{"compound": "CdAu2O4", "space_group": "I41/a", "method": "r²SCAN", "theoretical least direct gap with spin-orbit coupling [eV]": 1.75}
{"compound": "SrAu2S4", "space_group": "I41/a", "method": "r²SCAN", "theoretical least direct gap with spin-orbit coupling [eV]": 1.06}
{"compound": "SnCu2Tl2S4", "space_group": "Ibam", "method": "r²SCAN", "theoretical least direct gap with spin-orbit coupling [eV]": 0.70}
{"compound": "BiCd4O10B3", "space_group": "Cm", "method": "r²SCAN", "theoretical least direct gap with spin-orbit coupling [eV]": 3.05}
{"compound": "LiNaTeCl6", "space_group": "P-31c", "method": "r²SCAN+rVV10", "theoretical least direct gap with spin-orbit coupling [eV]": 3.10}
{"compound": "TlLi2RbBr6", "space_group": "R3", "method": "r²SCAN+rVV10", "theoretical least direct gap with spin-orbit coupling [eV]": 1.64}
{"compound": "half-Heusler TaFeSb", "space_group": "F-43m", "method": "r²SCAN", "theoretical least direct gap with spin-orbit coupling [eV]": 1.70}
{"compound": "MgBa3Sb2O9", "space_group": "P-3m1", "method": "r²SCAN", "theoretical least direct gap with spin-orbit coupling [eV]": 1.60}